Computed values

Task: estimate the PBEsol ΔSCF on r²SCAN+rVV10 geometries result for a C atom (bonded to H and 2 C, and to N of the surface; C-C 1.55 to 1.57 Å, C-surface N 1.49 Å) of intact adsorbed aniline on clean β-Si$_3$N$_4$(0001) surface (coverage 0.67 per nm²) (remark: its lab check passed, but had no case like this; the surface is metastable, as it has a lower form).
Answer: C 1s core ionization energy (relative to the vacuum level of the surface with no adsorbate, calibrated using one experimental peak) 291.79 eV